Computed values

InScO3 (C2/m, monoclinic), (010) plane strained biaxially by +3% by PBE -> unit cell dimension a 12.46 Å, lattice constant b 3.195 Å, cell parameter along the c axis 7.109 Å, crystallographic density D_x 5.070 g/cm^3, average distance from each atom to its closest neighbor 2.103 Å, smallest first-neighbour distance of scandium 2.051 Å
KLiH2S2 (P-4m2, tetragonal), under 8 GPa by PBEsol -> unit cell dimension a 5.052 Å, cell parameter along the c axis 3.372 Å, crystallographic density D_x 2.164 g/cm^3, average distance from each atom to its closest neighbor 1.788 Å